Computed values

Sr4Sb2N (I4/mmm) by r2SCAN with spin–orbit coupling -> orbital moment μ_L of N for spins parallel to the c axis -0.023 μ_B
FeIr2 (C2/m) by r2SCAN with spin–orbit coupling -> Fe orbital moment for magnetization along the b axis 0.092 μ_B, m_L(Fe) with the spin axis along [1 0 −0.16] 0.110 μ_B
MnPd7As2 (I4/mmm) by r2SCAN with spin–orbit coupling -> orbital moment μ_L of Mn for spins parallel to the c axis 0.014 μ_B, orbital contribution to the Mn magnetic moment with spins oriented along the a axis 0.014 μ_B
CrSiS3 (R-3) by r2SCAN with spin–orbit coupling -> orbital moment μ_L of Cr for spins parallel to the c axis -0.016 μ_B, orbital contribution to the Cr magnetic moment with spins oriented along the a axis -0.015 μ_B